Computed values

With r2SCAN, we obtain for a substitutional Ga impurity at the Zn site in zinc-blende SeZn (q = +1) a Ga off-site displacement Δr of 0.00 angstrom.